| Formula | Symmetry | System | Method | Remark | Result | experimental value |
|---|---|---|---|---|---|---|
| Co2Pd2Ni3 | R3m, no. 160 | - | DFT-PBEsol | - | formation energy from the elements 0.09 eV/atom | - |
| Y6P5As | C2/m, no. 12 | (010) slab, 11.9-Å-thick slab | DFT (r2SCAN) | - | specific surface energy 1.62 J m-2 | - |
| Ba2AuP | R3m, no. 160 | (11-20) slab, 6.8-Å-thick slab | HISS+SOC | - | VBM depth below vacuum 3.35 eV | - |
| FeGe2 | I4/mcm | - | optB86b-vdW | - | density of states within about 0.4 eV of the Fermi energy 0.559 states/eV per atom; near-E_F spin polarization -24.36 %; highest spin moment of any atom 1.298 μ_B | ordered moment 1 μB (for Fe, 4.2 K, approximate) |
| LiCaSb | Pnma, no. 62 | nickel dopant on a lithium site, on 1 of 8 sublattice sites | vdW-DF | doubtful: the moment doesn't fit the electron count, so bands are partly filled on this k-mesh | net spin magnetisation per cell 0.778 μ_B; highest spin moment of any atom 0.480 μ_B | - |
| Sr2Sc2Bi2S | I4/mmm | neutral Sr-on-Bi antisite, 35-atom cell | hybrid DFT (HSE06) | - | density of states within about 0.4 eV of the Fermi energy 0.798 states/eV per atom | - |
| IrPtGe2 | P2_1/m, no. 11 | - | BLYP | doubtful: it includes the strain energy of another functional's geometry | formation energy from the elements -0.27 eV/atom | - |
| Y2ZnIn | - | (110) film, about 8 Å thick, with Cd for the outermost In | DFT (r2SCAN) | - | calculated bandgap energy 0.00 eV | - |
| Co2B2O5 | P-1 | - | DFT-PBEsol | - | calculated occupied-unoccupied gap 0.041 eV | - |
| Hf2ZrTiN4 | R-3m, no. 166 | (11-20) slab, 6.3-Å-thick slab | DFT (r2SCAN) | - | specific surface energy 2.90 J m-2 | - |
| B1 cadmium(II) selenide | - | iodine dopant on a selenium site, on 1 of 16 sublattice sites | DFT (r2SCAN) | - | lattice constant a 5.726 angstrom; average bond length at the dopant site (6 nearest neighbors) 3.029 angstrom; lattice volume change on a per-atom basis 2.130 % | - |
| WCoGe | Pnma | - | DFT (r2SCAN) | - | atomic volume 13.2 Å³/atom | - |